SiB3N4 (space group R-3m) by DFT-r2SCAN → theoretical density 2.41 g/cm³, energy above the lowest-energy combination of other phases 151 meV atom⁻¹, E$_{coh}$ per atom 6.44 eV atom⁻¹
BGe$_{15}$Nb$_{32}$ (space group Cm, monoclinic) by DFT-r2SCAN → theoretical density 8.32 g/cm³, energy above the lowest-energy combination of other phases 20 meV atom⁻¹, E$_{coh}$ per atom 6.13 eV atom⁻¹, DOS(E$_{F}$) 0.35 per eV per atom
Hg$_{3}$Ra$_{5}$Sb (space group Cmmm, orthorhombic) by r2SCAN+D4 → theoretical density 7.95 g/cm³
I$_{5}$Te$_{8}$Y$_{7}$ (space group P1, triclinic) by r2SCAN+rVV10 → theoretical density 5.07 g/cm³, energy above the lowest-energy combination of other phases 38 meV atom⁻¹, E$_{coh}$ per atom 4.51 eV atom⁻¹
KZr2NiIr3PdAl2SbAs (space group P3m1, no. 156) by DFT-r2SCAN → theoretical density 8.92 g/cm³, E$_{coh}$ per atom 5.42 eV atom⁻¹, DOS(E$_{F}$) 0.327 per eV per atom
C14 Laves phase ErRe$_{2}$ by DFT-r2SCAN → theoretical density 16.40 g/cm³, energy above the lowest-energy combination of other phases -229 meV atom⁻¹, DOS(E$_{F}$) 0.70 per eV per atom
ZnFe2O4 (space group P21/m) by r2SCAN+U → theoretical density 4.32 g/cm³, energy above the lowest-energy combination of other phases 73 meV atom⁻¹ [lab value: ZnFe2O4 (spinel, Fd-3m): density 5.33 g/cm³ (X-ray density)]
Al$_{2}$SrTe$_{4}$ (space group Fddd, orthorhombic) by r2SCAN+rVV10 → theoretical density 4.64 g/cm³, energy above the lowest-energy combination of other phases 6 meV atom⁻¹, E$_{coh}$ per atom 3.77 eV atom⁻¹